DFT results

Q³ α-cristobalite SiO2(101) surface (4.9 SiOH nm⁻²), band of the O-H stretch of weakly hydrogen-bonded OH bonded to Si (4 modes per cell) at the reacting site before the step O-H* + MoOCl4 → O-MoOCl3* + HCl, slab model with a cell area of 1.6 nm²
functional: rev-vdW-DF2
remark: not checked against measurements
IR intensity per cell with the field normal to the surface: 66 km/mol

H/Si(001)-(2×1) (fully covered apart from the reacting sites), band of the symmetric Sn-H stretch of SnH3 bonded to Ge (one mode per cell) at the reacting site after the step SnH4(g) → SnH3* + H* (at the two atoms of one dimer (bare Ge and bare Ge)), slab model with a cell area of 2.4 nm²
functional: rev-vdW-DF2
remark: not checked against measurements; the product may have lower forms
IR intensity per cell with the field normal to the surface: 41 km/mol